DFT results

We ran HSE06+SOC on electrons in Sr2ZnSbN (space group P21/m) and found that its highest power factor over relaxation time (300 K) is 15 ×10¹⁰ W/(m K² s), its highest power factor over relaxation time (600 K) is 31 ×10¹⁰ W/(m K² s) and its highest power factor over relaxation time (900 K) is 43 ×10¹⁰ W/(m K² s).
We ran r²SCAN on rhombohedral LaAlO3 (space group R-3c) and found that its rms displacement along one axis at 298 K (La) is 0.063 Å, its rms displacement along one axis at 298 K (Al) is 0.055 Å and its rms displacement along one axis at 298 K (O) is 0.076 Å.